Within HSE03, WNi4Al in F-43m is found to have a N(E) within ~0.2 eV of EF of 0.662 states/eV per atom and a spin polarization P close to the Fermi level of 42.50 %.
CaInI3 in P21/m was studied in r²SCAN (remark: doubtful: it includes the strain energy of another functional's geometry), where its energy relative to the R3m phase equals -45.92 meV/atom.